Computed values

With PBE, we obtain for RuNiGe2 [P21] (remark: without LO-TO splitting) a highest phonon wavenumber at q = 0 (without LO–TO splitting) of 280 cm^-1.